## amorphous Al2O3 on amorphous InGaZnO4, In atom (bonded to 5 O at 2.11 to 2.38 Å; 4.4 Å from the defect's centre; 0.7 Å into the amorphous Al2O3 from the interface) at an O vacancy with added H (charge +3; 3.4 Å into the amorphous Al2O3 from the interface) in a stack
PBEsol ΔSCF on HSE06 geometries results
remark: atoms' shifts narrowly missed their lab check; one small model of the interface; includes a wider rearrangement of the stack; atoms move off their sites; the passivant doesn't stay bonded at the defect
In 3d BE shift vs. the same atom without the defect: 0.68 eV
In 3d binding-energy shift excluding final-state screening, vs. the same atom with no defect: 0.70 eV
core-hole screening contribution to the In 3d shift with respect to the same atom in the absence of the defect: -0.02 eV

## In-Ga-Zn oxide (amorphous, 1:2:1 metal atomic ratio), In atom (with a share of the trapped electrons; neighbours O at 2.12, 2.15, 2.18 and 2.44 Å; nearest metal In at 2.84 Å; 4.49 Å from the defect) at interstitial H (charge -1; as a hydroxyl; nearest metals Ga at 2.3 Å, Ga at 2.3 Å, Zn at 2.8 Å, Zn at 3.0 Å and In at 3.0 Å)
LAK ΔSCF on r2SCAN geometries results
remark: not checked against measurements; a learned potential made the glass; metals trap two of the electrons, and in HSE06 such forms are almost never as stable as charge +1; includes a lasting rearrangement of the glass; without the cell's charged background, about 0.2 eV higher per unit of positive charge
indium 3d core-level binding energy minus its mean value in the film without defects: -0.31 eV

## In-Ga-Zn oxide (amorphous, 5:1:6 metal atomic ratio), In atom (neighbours O at 2.00, 2.04, 2.06 and 2.18 Å; nearest metal In at 3.30 Å; 2.56 Å from the defect) at interstitial H (charge +1; as a hydroxyl; nearest metals Zn at 2.4 Å, Zn at 2.4 Å, In at 2.6 Å, Ga at 2.7 Å and In at 2.9 Å)
r2SCAN ΔSCF results
remark: not checked against measurements; a learned potential made the glass; without the cell's charged background, about 0.2 eV higher per unit of positive charge
indium 3d core-level binding energy minus its mean value in the film without defects: 0.46 eV

## In-Ga-Zn oxide (amorphous, 3:2:1 metal atomic ratio), In atom (neighbours O at 2.01, 2.10, 2.11 and 2.21 Å; H at 1.75 Å; nearest metal In at 3.16 Å; 1.75 Å from the defect) at an O vacancy holding two H (charge 0; as two H on metals; the missing O was bonded to 3 In and 1 Ga; nearest metals In at 2.1 Å, Ga at 2.2 Å, In at 2.4 Å, In at 2.4 Å and Ga at 3.7 Å)
HSE06 ΔSCF on r2SCAN geometries results
remark: not checked against measurements; a learned potential made the glass
indium 3d core-level binding energy minus its mean value in the film without defects: -0.74 eV